Q: What does r2SCAN+rVV10 give for a substrate-free HfO2 film 8 cation layers thick, cut parallel to the (-101) plane of the monoclinic P21/c crystal (3 H2O adsorbed on each surface per 35 Å² cell) (remark: not checked against measurements; sensitive to the arrangement of H; the k-mesh can miss a band edge)?
A: The depth of the valence band maximum below the higher of the two surface vacuum levels is 6.41 eV, the ionisation energy on the lower-vacuum-level side is 6.34 eV, the χ (face with higher E_vac) is 1.74 eV, the electron affinity relative to the lower of the film's two vacuum levels is 1.67 eV and the calculated band gap Eg (counting any surface states) is 4.67 eV.

Task: estimate the r2SCAN+rVV10 result for a free-standing (011) slab of polar orthorhombic (Pca21) Hf0.5Zr0.5O2 with 4 cation layers (Ps along c, interleaved Hf and Zr atomic layers, nothing adsorbed) (remark: not checked against measurements; it may have no barrier to the lower form; only metastable; the k-mesh can miss a band edge).
Answer: ionization potential of the positively poled surface 5.82 eV, ionisation potential at the negatively polarised face 6.32 eV, E_vac − E_CBM at the positive polar face 1.78 eV, P− surface electron affinity 2.28 eV and calculated band gap Eg (counting any surface states) 4.04 eV

Task: estimate the r2SCAN+rVV10 result for a free-standing (111) slab of polar orthorhombic (Pca21) ZrO2 with 5 cation layers (1×2 slab, polar c axis, OH⁻ and H⁺ adsorbed on the positive and negative faces respectively, 3 of each per 92 Å² cell) (remark: not checked against measurements; sensitive to the arrangement of H; the k-mesh can miss a band edge).
Answer: ionization potential of the positively poled surface 6.37 eV, ionisation potential at the negatively polarised face 5.70 eV, E_vac − E_CBM at the positive polar face 2.47 eV, P− surface electron affinity 1.81 eV and calculated band gap Eg (counting any surface states) 3.89 eV

Task: estimate the HSE06 on r2SCAN+rVV10 geometries result for a self-supporting (101)-cut sheet of tetragonal anatase (I41/amd) TiO2 made up of 4 layers of cations (+2% equibiaxial strain, adsorbate-free) (remark: not checked against measurements; the k-mesh can miss a band edge).
Answer: mean IE of the two faces 8.48 eV, electron affinity E_vac − EC (avg. of both sides) 4.67 eV and calculated band gap Eg (counting any surface states) 3.81 eV

Task: estimate the one-shot HSE06 on r2SCAN+rVV10 orbitals and geometries result for an unsupported (11-20) slab of corundum-type α-Ga2O3 (space group R-3c) containing 2 cation layers (indices in the a, b, c = 5.0, 5.0, 13.4 Å setting, adsorbate-free) (remark: not checked against measurements; it may have no barrier to the lower form; only metastable; the k-mesh can miss a band edge).
Answer: mean IE of the two faces 8.06 eV, electron affinity E_vac − EC (avg. of both sides) 4.87 eV and calculated band gap Eg (counting any surface states) 3.19 eV

Task: estimate the r2SCAN+rVV10 result for a wurtzite ZnO (11-20) slab model (space group P63mc, 10 cation layers, no substrate) (with 1 × (3 O → 2 N) substitution on each surface per 29 Å² cell) (remark: not checked against measurements; the k-mesh can miss a band edge).
Answer: mean IE of the two faces 5.19 eV, electron affinity E_vac − EC (avg. of both sides) 4.12 eV and calculated band gap Eg (counting any surface states) 1.06 eV

Q: What does one-shot HSE06 on r2SCAN+rVV10 orbitals and geometries give for a wurtzite GaN (10-10) slab model (space group P63mc, 6 cation layers, no substrate) (2×1 lateral supercell (A = 33 Å²), top and bottom surfaces each carrying 3 H2O) (remark: this method missed its lab check; some molecules are loosely bound and turn easily; sensitive to the arrangement of H; the k-mesh can miss a band edge)?
A: The E_vac − E_VBM(bulk) averaged over both surfaces is 6.88 eV.

Task: estimate the r2SCAN+rVV10 result for an isolated slab of 6 cation layers cleaved from bulk rutile SnO2 (P42/mnm) along the (100) plane (2×1 lateral supercell (A = 30 Å²), top and bottom surfaces each carrying 2 HF) (remark: not checked against measurements; sensitive to the arrangement of H; the k-mesh can miss a band edge).
Answer: mean IE of the two faces 8.53 eV, electron affinity E_vac − EC (avg. of both sides) 6.28 eV and calculated band gap Eg (counting any surface states) 2.25 eV